First-principles data

Crystal, Space group, System, Method, Substitution energy [eV]
Mg3Cd3Zn2S8, P-4, "Ag substituting for Mg (site 1 of 2), 1 in 6", SevenNet-l3i5 (machine-learned potential), 3.02